DFT results

A (10-11)-oriented surface of trigonal Ba3 In4 Sr2 in P-3m1 (13.8 Å film) was studied in HSE06, where its theoretical bandgap energy equals 0.00 eV.
tetragonal ordered Sn0.2Ge0.8 in I41/a was studied in HSE06 (remark: doubtful), where its theoretical bandgap energy equals 0.32 eV.